[evGW@r2SCAN] orthorhombic PbGe2S6 in No. 43 (remark: doubtful: the result may owe much to the strain of another method's geometry): calculated E_g (direct) = 1.508 eV